When Ba₂SrSiO₅ [I4/mcm] is calculated with PBEsol, the average ε_∞ is 3.800, the polarization-averaged long-wavelength refractive index is 1.949 and the signed birefringence (n_ε − n_ω) is -0.033.
When Cs₂Mn₄Se₃S [Amm2] is calculated with PBEsol (remark: not the ground state), the net spin moment is 0.56 μB per atom.
When AuAlSeS [P2] is calculated with PBEsol, the computed energy gap is 0.50 eV.
When MgZn₄Se₃Te₂ [R3m] is calculated with PBEsol, the heat of formation is -0.64 eV atom⁻¹.